Compound	Space group	System	Method	Remark	Result	experiment
orthorhombic AgSe2Y	P212121	Mg substituting for Y (Mg_Y), in the growth that favours it most	r²SCAN with HSE06 band edges	-	energy of defect formation with the Fermi level at the gap centre -0.09 eV	-
tetragonal thorium oxyselenide	P4/nmm	N substituting for Se (N_Se), in the growth that favours it most	r²SCAN with HSE06 band edges	-	energy of defect formation with the Fermi level at the gap centre 2.75 eV	-
ZrMoSi	Pnma	(100) surface, ending in Si over Mo	r2SCAN	-	γ_surf 2.8 J m⁻²	-
Cu2HgSiS4	Pmn21	Dy on Hg's site, in the growth that favours it most	r²SCAN with HSE06 band edges	further charges may be stable	defect formation energy ΔH_D,q (q = +1, E_F = E_V) 0.41 eV; defect formation energy ΔH_D,q (q = -1, E_F = E_V) 3.47 eV	-
monoclinic titanium pyroarsenate	C2/c	Cl substituting for O (Cl_O), site 8f at 0.24 0.01 0.92, in the growth that favours it most	r²SCAN with HSE06 band edges	further charges may be stable	energy of defect formation with the Fermi level at the gap centre 1.33 eV	-
Y0.5Ca0.5VO3	Pnma	configurationally random alloy	r²SCAN+U	-	mean Ca–O NN distance 2.49 Å; mean Y–O NN distance 2.42 Å	-
tetragonal BiCu2LaO2S2	P4mm	S vacancy defect (Vac_S), site 1a at 0 0 0.51, in the growth that favours it most	r²SCAN with HSE06 band edges	further charges may be stable	energy of defect formation with the Fermi level at the gap centre 1.73 eV	-
orthorhombic silver gallium sulfide	Pna21	N substituting for S (N_S), site 4a at 0.06 0.61 0.65	r²SCAN with HSE06 band edges	-	no. of unpaired electrons for defect charge 0 1; no. of unpaired electrons for defect charge -1 0.00	-
CsV2OS2	P4/mmm	(101) surface, ending in half a plane of VO over S	r2SCAN	-	direction-averaged surface stress (tensile positive) 1.1 N/m	-
triclinic CuGd2O14S2Te2	P-1	(011) facet, terminated by a half layer of O over O, a half layer of S, O, a half layer of O and Gd, from the bulk band edges	HSE06	-	IP 10.2 eV	-
4H-gallium selenide	-	(0001) facet, terminated by Se over Ga, from the bulk band edges	r²SCAN+rVV10	-	IP 5.3 eV	GaSe (phase not stated): ionisation energy 5.4 eV
BaIn	Cmcm	(010) surface, ending in Ba over Ba and 2 In	r2SCAN	-	Δz of surface Ba (positive away from the slab center) 0.02 Å	-